Calculated properties

Task: estimate the r²SCAN+rVV10 result for InSnF₃ in Cmc2₁, no. 36.
Answer: mean net atomic charge of In from Bader analysis 0.88 e, mean net atomic charge of Sn from Bader analysis 1.56 e and mean net atomic charge of F from Bader analysis -0.81 e

Task: estimate the r2SCAN meta-GGA result for Sr3Au4Sn7 in C2/m.
Answer: mean net atomic charge of Sr from Bader analysis 1.41 e, mean net atomic charge of Au from Bader analysis -1.12 e and mean net atomic charge of Sn from Bader analysis 0.04 e

Q: What does r²SCAN+rVV10 give for Na₂LiTaS₄ in P4̄2m, no. 111?
A: The mean net atomic charge of Na from Bader analysis is 0.87 e, the mean net atomic charge of Li from Bader analysis is 0.89 e, the mean net atomic charge of Ta from Bader analysis is 2.03 e and the mean net atomic charge of S from Bader analysis is -1.16 e.

Q: What does r²SCAN+U give for Cs₂Ca₂NpO₆ in C2/m, no. 12?
A: The mean net atomic charge of Cs from Bader analysis is 0.84 e, the mean net atomic charge of Ca from Bader analysis is 1.57 e, the mean net atomic charge of Np from Bader analysis is 2.75 e and the mean net atomic charge of O from Bader analysis is -1.26 e.

Task: estimate the r2SCAN meta-GGA result for UPu₂N₄ in Pbam, no. 55.
Answer: mean net atomic charge of U from Bader analysis 2.46 e, mean net atomic charge of Pu from Bader analysis 1.86 e and mean net atomic charge of N from Bader analysis -1.55 e

Q: What does r2SCAN meta-GGA give for ErCuAl in P6̄2m, no. 189?
A: The mean net atomic charge of Er from Bader analysis is 1.47 e, the mean net atomic charge of Cu from Bader analysis is -1.84 e and the mean net atomic charge of Al from Bader analysis is 0.37 e.

Task: estimate the r²SCAN+rVV10 result for C₈H₁₃N₃O₅ in P2₁, no. 4.
Answer: mean net atomic charge of C from Bader analysis 0.83 e, mean net atomic charge of H from Bader analysis 0.19 e, mean net atomic charge of O from Bader analysis -1.21 e and mean net atomic charge of N from Bader analysis -1.02 e

Q: What does r2SCAN meta-GGA give for Ta₃Fe in P2₁/m, no. 11?
A: The mean net atomic charge of Ta from Bader analysis is 0.46 e and the mean net atomic charge of Fe from Bader analysis is -1.37 e.

Task: estimate the r²SCAN+rVV10 result for C₈H₈N₂ in P2₁2₁2₁, no. 19.
Answer: mean net atomic charge of C from Bader analysis 0.10 e, mean net atomic charge of H from Bader analysis 0.11 e and mean net atomic charge of N from Bader analysis -0.83 e

Q: What does r2SCAN meta-GGA give for NiPt₃Si₄ in P2₁/m, no. 11?
A: The mean net atomic charge of Ni from Bader analysis is -0.23 e, the mean net atomic charge of Pt from Bader analysis is -1.26 e and the mean net atomic charge of Si from Bader analysis is 1.00 e.

Task: estimate the r2SCAN meta-GGA result for LaSiO₃F in P6̄2c, no. 190.
Answer: mean net atomic charge of La from Bader analysis 2.32 e, mean net atomic charge of Si from Bader analysis 3.32 e, mean net atomic charge of O from Bader analysis -1.61 e and mean net atomic charge of F from Bader analysis -0.81 e

Q: What does r²SCAN+rVV10 give for PtRh₃Te₈ in C2/m, no. 12?
A: The mean net atomic charge of Pt from Bader analysis is -0.47 e, the mean net atomic charge of Rh from Bader analysis is -0.21 e and the mean net atomic charge of Te from Bader analysis is 0.14 e.